First-principles data

At the r2SCAN molecular dynamics level, the recoil ejection of AlF2 from the surface of rearranged form of amorphous Al2O3 with F, then modified (O replaced by 2 F: 0.9 per nm²) (kick along the outward normal to the group AlF2 as a whole, which has 2 Al-O bonds to the surface and whose Al lies 1.32 Å below the highest atom, 1.11 nm² cell at 0 K, one trajectory after a recoil of 15.64 eV) (remark: a learned potential made the glass) shows a magnetisation integrated within the AlF2 group's atomic spheres at t = 7.93 fs of 0.00 Bohr magnetons, a magnetisation integrated within the AlF2 group's atomic spheres at t = 16 fs of 0.00 Bohr magnetons, a magnetisation integrated within the AlF2 group's atomic spheres at t = 24.36 fs of 0.00 Bohr magnetons, a magnetisation integrated within the AlF2 group's atomic spheres at t = 33.17 fs of 0.00 Bohr magnetons, a magnetisation integrated within the AlF2 group's atomic spheres at t = 42.67 fs of 0.00 Bohr magnetons and a magnetisation integrated within the AlF2 group's atomic spheres at t = 55.31 fs of 0.00 Bohr magnetons.